Calculated properties

Within HSE06 ΔSCF on r2SCAN geometries, the O_{i}–O_{i} center in beta-gallium(III) oxide in C2/m, no. 12 (charge -2, atom: Ga with 5 O at 1.86 to 1.97 Å, 1.9 Å from the defect) (remark: such values missed their lab check, which had only other elements) is found to have a core-level Ga 2p binding-energy shift (relative to the same site in the perfect crystal) of -0.98 eV and a core-level Ga 2p binding-energy shift (relative to the mean over Ga's sites in the perfect crystal) of -0.93 eV. Within r2SCAN ΔSCF, a Ga atom (neighbours O at 1.81, 1.82 and 1.86 Å; H at 1.61 Å; nearest metal Zn at 2.98 Å; 1.61 Å from the defect) at an O vacancy holding one H (charge +1; as H on metal; the missing O was bonded to 2 Ga and 1 Zn; nearest metals Ga at 1.7 Å, Zn at 1.8 Å, Ga at 2.1 Å, Zn at 3.6 Å and In at 3.6 Å) in amorphous InGaZnO4 quenched at 3 K/ps (remark: not checked against measurements; a learned potential made the glass; includes a lasting rearrangement of the glass; without the cell's charged background, about 0.2 eV higher per unit of positive charge) is found to have a core-level Ga 2p binding-energy shift (relative to its element's mean in the defect-free film) of -0.07 eV. Within HSE06 ΔSCF on r2SCAN geometries, a Ga atom (neighbours O at 1.84, 1.85, 1.85 and 1.87 Å; nearest metal Ga at 2.96 Å) in a-InGaZnO (In:Ga:Zn = 1:3:2) (melt-quench model no. 7, without defects) (remark: not checked against measurements; a learned potential made the glass) is found to have a core-level Ga 2p binding-energy shift (relative to its element's mean in the defect-free film) of 0.10 eV. Within r2SCAN ΔSCF, a Ga atom (neighbours O at 1.91, 1.92, 2.02, 2.09 and 2.25 Å; H at 1.66 Å; nearest metal Ga at 3.02 Å; 1.66 Å from the defect) at interstitial H (charge -1; as H on metal; nearest metals Ga at 1.7 Å, In at 2.3 Å, Ga at 2.5 Å, In at 2.8 Å and In at 3.1 Å) in amorphous In-Ga-O with In:Ga = 1:5 (remark: not checked against measurements; a learned potential made the glass; usually not the lowest form at this charge; without the cell's charged background, about 0.2 eV higher per unit of positive charge) is found to have a core-level Ga 2p binding-energy shift (relative to its element's mean in the defect-free film) of -0.58 eV. A Ga atom (neighbours O at 1.89, 1.96, 1.98 and 2.08 Å; H at 1.63 Å; nearest metal Ga at 2.96 Å; 1.63 Å from the defect) at an O vacancy holding one H (charge -1; as H on metal; the missing O was bonded to 1 Ga and 3 Zn; nearest metals Zn at 1.5 Å, Zn at 1.6 Å, Zn at 1.8 Å, Zn at 2.0 Å and Zn at 3.3 Å) in amorphous Ga-Zn-O with Ga:Zn = 1:2 was studied in LAK ΔSCF on r2SCAN geometries (remark: not checked against measurements; a learned potential made the glass; metals trap two of the electrons, and in HSE06 such forms are almost never as stable as charge +1; without the cell's charged background, about 0.2 eV higher per unit of positive charge), where its core-level Ga 2p binding-energy shift (relative to its element's mean in the defect-free film) equals 0.05 eV. A Ga atom (with a share of the trapped electrons; neighbours O at 1.88, 1.92 and 1.94 Å; nearest metal In at 2.62 Å; 2.08 Å from the defect) at an O vacancy holding one H (charge -1; as H on metal; the missing O was bonded to 2 In, 1 Ga and 1 Zn; nearest metals Ga at 2.1 Å, In at 2.1 Å, Zn at 2.4 Å, In at 2.5 Å and In at 3.6 Å) in a-InGaZnO (In:Ga:Zn = 3:2:1) was studied in r2SCAN ΔSCF (remark: not checked against measurements; a learned potential made the glass; metals trap two of the electrons, and in HSE06 such forms are almost never as stable as charge +1; includes a lasting rearrangement of the glass; without the cell's charged background, about 0.2 eV higher per unit of positive charge), where its core-level Ga 2p binding-energy shift (relative to its element's mean in the defect-free film) equals 0.05 eV. A Ga atom (with a share of the trapped electrons; neighbours O at 1.81 and 1.87 Å; nearest metal In at 2.80 Å; 2.3 Å from the defect) at an O vacancy holding one H (charge -1; as H on metal; the missing O was bonded to 1 In, 1 Ga and 2 Zn; nearest metals Zn at 2.0 Å, In at 2.1 Å, Zn at 2.3 Å, Ga at 2.4 Å and Zn at 2.9 Å) in a-InGaZnO (In:Ga:Zn = 5:1:6) was studied in LAK ΔSCF on r2SCAN geometries (remark: not checked against measurements; a learned potential made the glass; it may ionize in a larger cell; metals trap two of the electrons, and in HSE06 such forms are almost never as stable as charge +1; without the cell's charged background, about 0.2 eV higher per unit of positive charge), where its core-level Ga 2p binding-energy shift (relative to its element's mean in the defect-free film) equals -0.23 eV. A Ga atom (with a share of the trapped electrons; neighbours O at 1.82, 1.86 and 1.90 Å; nearest metal In at 2.60 Å; 4.5 Å from the defect) at interstitial H (charge -1; as a hydroxyl; nearest metals Ga at 2.5 Å, In at 2.6 Å, In at 2.8 Å, In at 2.9 Å and In at 3.0 Å) in amorphous In-Ga-O with In:Ga = 1:1 was studied in LAK ΔSCF on r2SCAN geometries (remark: not checked against measurements; a learned potential made the glass; metals trap two of the electrons, and in HSE06 such forms are almost never as stable as charge +1; includes a lasting rearrangement of the glass; without the cell's charged background, about 0.2 eV higher per unit of positive charge), where its core-level Ga 2p binding-energy shift (relative to its element's mean in the defect-free film) equals -0.87 eV.